Calculated properties

GFN1-xTB (tight binding) gives Si4Ge3Sn in Pmm2 (+3% biaxial strain in the (010) plane) (remark: without LO-TO splitting) an ω_max(Γ) of 340 1/cm.

DFT-PBEsol gives InAlO3 in R3c (-1% biaxial strain in the (10-10) plane) (remark: without LO-TO splitting) an ω_max(Γ) of 689 1/cm.

MACE-MPA-0 (machine-learned potential) predicts that SnSr2Sb2 in Cmc21 (remark: without LO-TO splitting) has an ω_max(Γ) of 139 1/cm.

DFT-PBEsol gives Au4CdHgBr8 in Amm2 (remark: doubtful: it relaxed to a cell whose proportions differ from the given one's by over 8%; without LO-TO splitting) an ω_max(Γ) of 259 1/cm.

PET-OMat-S (machine-learned potential) predicts that ZnNi2Mo in P4/mmm (remark: without LO-TO splitting) has an ω_max(Γ) of 252 1/cm.

PET-OMat-S+D3(BJ) (machine-learned potential) gives CI2Se4 in Pna21 (remark: doubtful: it relaxed to a cell whose proportions differ from the given one's by over 8%; without LO-TO splitting) an ω_max(Γ) of 860 1/cm.

rVV10 predicts that C5H8Cl8V2O5 in P21/c (remark: without LO-TO splitting) has an ω_max(Γ) of 3125 1/cm.

EAM (force field) predicts that Al6Cu3Pt in P3m1 (remark: without LO-TO splitting) has an ω_max(Γ) of 323 1/cm.

PET-OMat-S (machine-learned potential) predicts that ScNa3Cl6 in R3 (remark: without LO-TO splitting) has an ω_max(Γ) of 279 1/cm.

DFT-r2SCAN predicts that FeMn2Nb in P4/mmm (remark: doubtful: it relaxed to a cell whose proportions differ from the given one's by over 8%; without LO-TO splitting) has an ω_max(Γ) of 261 1/cm.

PET-OMat-S (machine-learned potential) gives Ti3Hf3Ge2Si in P-62m (remark: without LO-TO splitting) an ω_max(Γ) of 443 1/cm.

SevenNet-0+D3(BJ) (machine-learned potential) gives C5H13Cl3N2Cd in P21 (remark: without LO-TO splitting) an ω_max(Γ) of 3255 1/cm.

rVV10 predicts that ordered SnS0.5Se1.5 in Cm (remark: without LO-TO splitting) has an ω_max(Γ) of 327 1/cm.

SevenNet-0 (machine-learned potential) gives Pd4Co3Fe2 in C2/m (remark: doubtful: it relaxed to a cell whose proportions differ from the given one's by over 8%; without LO-TO splitting) an ω_max(Γ) of 210 1/cm.

PET-OMat-S (machine-learned potential) predicts that Ag5Ta in C2/m (remark: without LO-TO splitting) has an ω_max(Γ) of 164 1/cm.

WC gives Sb2GaP2As in Imm2 (remark: without LO-TO splitting) an ω_max(Γ) of 335 1/cm.

DFT-PBEsol gives HfBi in P213 (remark: without LO-TO splitting) an ω_max(Γ) of 158 1/cm.

MACE-MPA-0 (machine-learned potential) predicts that AlRuSr2Se6 in Fm-3m (remark: without LO-TO splitting) has an ω_max(Γ) of 248 1/cm.

DFT-r2SCAN gives MgLi2SiS4 in I-42m (remark: without LO-TO splitting) an ω_max(Γ) of 528 1/cm.

SevenNet-l3i5 (machine-learned potential) gives V3Si2C2N3 in R3m (remark: without LO-TO splitting) an ω_max(Γ) of 788 1/cm.

PET-OMat-S (machine-learned potential) gives Sn2Cu3Au3 in Pmmm (remark: without LO-TO splitting) an ω_max(Γ) of 151 1/cm.

DFT-PBEsol predicts that CuCo3VTa in R3m (remark: without LO-TO splitting) has an ω_max(Γ) of 429 1/cm.

MACE-MPA-0 (machine-learned potential) predicts that AlNbF5 in Immm (remark: without LO-TO splitting) has an ω_max(Γ) of 666 1/cm.

MACE-MPA-0 (machine-learned potential) predicts that CuAuSrGe2 in I-4m2 (remark: without LO-TO splitting) has an ω_max(Γ) of 194 1/cm.